Simulation summary

amorphous In-Zn oxide (In:Zn = 2:1), In atom (neighbours O at 2.10, 2.20, 2.25, 2.27 and 2.42 Å; H at 1.80 Å; nearest metal In at 3.02 Å; 1.8 Å from the defect) at interstitial H (charge -1; as H on metal; nearest metals In at 1.8 Å, In at 1.9 Å, Zn at 2.9 Å, In at 3.0 Å and In at 3.2 Å) / LAK on r²SCAN geometries (remark: such values missed their lab check, which had only other elements; a learned potential made the glass; usually not the lowest form at this charge) / ¹¹⁵In quadrupole coupling C_Q (eQV_zz/h): -293 MHz / η (EFG): 0.27
a-InZnO (In:Zn = 5:1), In atom (bonded to 6 O at 2.16 to 2.27 Å), melt-quench model no. 3, without defects / HSE06 on r²SCAN geometries (remark: such values missed their lab check, which had only other elements; a learned potential made the glass) / ¹¹⁵In quadrupole coupling C_Q (eQV_zz/h): 123 MHz
a-InGaO (In:Ga = 2:1), In atom (bonded to 6 O at 2.08 to 2.44 Å) (the lower in coupling of 2 such), melt-quench model no. 6, without defects / r2SCAN meta-GGA (remark: such values missed their lab check, which had only other elements; a learned potential made the glass) / ¹¹⁵In quadrupole coupling C_Q (eQV_zz/h): 243 MHz / η (EFG): 0.69